First-principles data

- TlAsF6 (R-3): HSE06 calculated band gap E_g 6.71 eV
- hexagonal Cd2TaAlB8 (P6/mmm): r2SCAN calculated band gap E_g 0.00 eV
- tetragonal MgHgSe2 (I-42d), uniaxial strain ε = -2% along [001]: r2SCAN V/N 27.7 Å^3/atom
- Mo2SSe2Te (Pm), -1% biaxial strain in the (001) plane: r2SCAN+D3(BJ) (remark: without LO-TO splitting) highest Γ-point phonon frequency 407 1/cm